Simulation summary

compound, space group, theory, density [g/cm³], energy above competing phases [meV/atom]
Ga7AsSe20, Cm, rev-vdW-DF2, 5.02, 41